Computed values

trigonal PbSi5 [P3m1], [0001] axis strained uniaxially by +2.4% by DFT-PBEsol → average volume per atom 23.0 A^3/atom
SeTeW, two-dimensional (2D) nanosheet by LAK (remark: doubtful) → conduction band minimum below the vacuum level 4.06 eV